Calculated properties

Crystal; Case; Method; Remark; Reaction threshold energy from thermochemistry at 0 K [eV]
gas-phase dissociative electron attachment e⁻ + AlMe2(NEt2) → AlMe2 + NEt2⁻; -; CCSD(T)//ωB97X-D3(BJ); not checked against measurements; 3.39
gas-phase ion-pair formation e⁻ + AsMe2(SiMe3) → AsMe(SiMe3)⁺ (rearranged) + CH3⁻ + e⁻; -; r2SCAN-D4//ωB97X-D3(BJ); not checked against measurements; 9.78
gas-phase dissociative ionization e⁻ + SeCl(OSiMe3) → SeCl⁺ + OSiMe3 + 2 e⁻; -; CCSD(T)//ωB97X-D3(BJ); not checked against measurements; 12.27
gas-phase dipolar dissociation e⁻ + Ti(iPr)Cl3 → TiCl3⁻ + iPr⁺ + e⁻; -; CCSD(T)//ωB97X-D3(BJ); "not checked against measurements; some of this molecule's thresholds have a large triples correction"; 7.72
gas-phase dissociative ionization e⁻ + AcOnBu → nBu⁺ (rearranged) + OAc + 2 e⁻; parent molecule: butyl acetate; CCSD(T)//ωB97X-D3(BJ); -; 10.98
electron-impact fragmentation of CoBr(CO)3 gas into the cation Co(CO)3⁺ and the atomic anion Br⁻; -; CCSD(T)//ωB97X-D3(BJ); "not checked against measurements; some of this molecule's thresholds have a large triples correction; a ground state's spin is unsure"; 7.01
the gas-phase dissociative electron attachment e⁻ + YCl2(OSiMe3) → YCl2⁻ + OSiMe3; -; ωB97M-V//ωB97X-D3(BJ); not checked against measurements; 4.25
the gas-phase dissociative ionization e⁻ + Fe(CO)3(py) → Fe(CO)2(py)⁺ + CO + 2 e⁻; py: pyridine; PBE0-D3(BJ)//ωB97X-D3(BJ); not checked against measurements; 7.26
gas-phase dissociative ionization e⁻ + WCl5(OSiMe3) → WCl4(OSiMe3) + Cl⁺ + 2 e⁻; -; ωB97M-V//ωB97X-D3(BJ); not checked against measurements; 14.96
gas-phase dissociative ionization e⁻ + As(OH)(OiPr)2 → As(OH)(OiPr)⁺ + OiPr + 2 e⁻; -; PBE0-D3(BJ)//ωB97X-D3(BJ); not checked against measurements; 10.30
gas-phase dissociative ionization e⁻ + MnCp(CO)(CNMe) → Mn(CO)(CNMe) + Cp⁺ + 2 e⁻; CNMe: methyl isocyanide; B2GP-PLYP-D3(BJ)//ωB97X-D3(BJ); "not checked against measurements; a ground state's spin is unsure; spin-contaminated"; 11.72
gas-phase ion-pair formation e⁻ + NbF4(NEtMe) → NbF3(NEtMe)⁺ + F⁻ + e⁻; -; PBE0-D3(BJ)//ωB97X-D3(BJ); not checked against measurements; 8.71